## gaseous FeBr(CO)4, name: bromotetracarbonyliron
ωB97M-V//ωB97X-D3(BJ) results
remark: not checked against measurements; a ground state's spin is unsure
adiabatic ionization potential: 7.91 eV

## gaseous NbF4(NHMe), name: tetrafluoro(methylamido)niobium
r²SCAN-D4//ωB97X-D3(BJ) results
remark: not checked against measurements; the ion is at best metastable
adiabatic ionization potential: 9.05 eV

## gaseous Se(SH), name: (sulfanyl)selenium
r²SCAN-D4//ωB97X-D3(BJ) results
remark: not checked against measurements; a ground state's spin is unsure
adiabatic ionization potential: 9.04 eV

## gaseous NiCl2(PH3), name: dichloro(phosphine)nickel
B2GP-PLYP-D3(BJ)//ωB97X-D3(BJ) results
remark: not checked against measurements; spin-contaminated
adiabatic ionization potential: 9.37 eV

## gaseous TiEtCl, name: chloro(ethyl)titanium
r²SCAN-D4//ωB97X-D3(BJ) results
remark: not checked against measurements
adiabatic ionization potential: 6.77 eV
vertical EA: 0.50 eV

## gaseous SiCl(C2H4), name: chloro(ethylene)silicon
ωB97M-V//ωB97X-D3(BJ) results
remark: not checked against measurements
adiabatic ionization potential with rearrangement of the cation: 7.08 eV

## gaseous Ta(OMe), name: methoxotantalum
B2GP-PLYP-D3(BJ)//ωB97X-D3(BJ) results
remark: not checked against measurements; spin-contaminated; a ground state's spin is unsure
adiabatic ionization potential: 6.45 eV

## gaseous WOCl4(SMe2), name: tetrachloro(dimethyl sulfide)oxotungsten
B2GP-PLYP-D3(BJ)//ωB97X-D3(BJ) results
remark: not checked against measurements; DFT may falsely share the charge between the ion's pieces
AIE (cation is a loosely bound fragment complex): 8.86 eV

## gaseous BCl2(NCMe), name: (acetonitrile)dichloroboron
ωB97M-V//ωB97X-D3(BJ) results
remark: not checked against measurements
adiabatic ionization potential: 6.31 eV

## gaseous Sc(OMe), name: methoxoscandium
ωB97M-V//ωB97X-D3(BJ) results
remark: not checked against measurements; unsure, as CCSD(T) disagrees
adiabatic ionization potential: 6.13 eV

## gaseous ZrCl2Br, name: bromodichlorozirconium
ωB97M-V//ωB97X-D3(BJ) results
remark: not checked against measurements
adiabatic ionization potential: 7.84 eV
vertical EA: 1.34 eV

## gaseous MoO2MeCl, name: chloro(methyl)dioxomolybdenum
B2GP-PLYP-D3(BJ)//ωB97X-D3(BJ) results
remark: not checked against measurements
adiabatic ionization potential with rearrangement of the cation: 9.55 eV
vertical EA: 1.22 eV
adiabatic electron affinity (EA_a): 1.93 eV
vertical detachment energy of the anion: 2.27 eV

## gaseous C2H3, name: vinyl radical
B2GP-PLYP-D3(BJ)//ωB97X-D3(BJ) results
adiabatic ionization potential: 8.57 eV
adiabatic electron affinity (EA_a): 0.60 eV

## gaseous GeH(C2H4), name: (ethylene)hydridogermanium
ωB97M-V//ωB97X-D3(BJ) results
remark: not checked against measurements
adiabatic ionization potential: 6.84 eV

## gaseous SiH3(CF3), name: (trifluoromethyl)silane
r²SCAN-D4//ωB97X-D3(BJ) results
remark: not checked against measurements; the ion is at best metastable
adiabatic ionization potential: 10.56 eV
vertical detachment energy of the anion: 1.43 eV

## gaseous TaF4(NHtBu), name: (tert-butylamido)tetrafluorotantalum
r²SCAN-D4//ωB97X-D3(BJ) results
remark: not checked against measurements; the ion is at best metastable
adiabatic ionization potential: 8.83 eV

## gaseous CF3CHFCF2
ωB97M-V//ωB97X-D3(BJ) results
remark: not checked against measurements
adiabatic ionization potential: 8.61 eV

## gaseous OsCp2, name: bis(cyclopentadienyl)osmium
B2GP-PLYP-D3(BJ)//ωB97X-D3(BJ) results
remark: not checked against measurements
adiabatic ionization potential: 7.07 eV

## gaseous GaHBr2, name: dibromohydridogallium
B2GP-PLYP-D3(BJ)//ωB97X-D3(BJ) results
remark: not checked against measurements
adiabatic ionization potential: 10.12 eV
vertical EA: 0.19 eV
adiabatic electron affinity (EA_a): 1.36 eV
vertical detachment energy of the anion: 2.51 eV

## gaseous SiCl, name: chlorosilylidyne radical
B2GP-PLYP-D3(BJ)//ωB97X-D3(BJ) results
adiabatic ionization potential: 7.28 eV
adiabatic electron affinity (EA_a): 1.16 eV

## gaseous Ru(Me-amd), name: (N,N'-dimethylacetamidinato)ruthenium
ωB97M-V//ωB97X-D3(BJ) results
remark: not checked against measurements; a ground state's spin is unsure
adiabatic ionization potential: 5.75 eV
vertical EA: 0.31 eV
adiabatic electron affinity (EA_a): 0.45 eV

## gaseous VI, name: vanadium monoiodide
CCSD(T)//ωB97X-D3(BJ) results
remark: not checked against measurements
adiabatic ionization potential: 7.15 eV

## gaseous GaF3(CO), name: carbonyltrifluorogallium
ωB97M-V//ωB97X-D3(BJ) results
remark: not checked against measurements; DFT may falsely share the charge between the ion's pieces
AIE (cation is a loosely bound fragment complex): 12.41 eV

## gaseous CrOCl2, name: dichlorooxochromium
CCSD(T)//ωB97X-D3(BJ) results
remark: not checked against measurements; a large triples correction; spin-contaminated
adiabatic ionization potential: 10.39 eV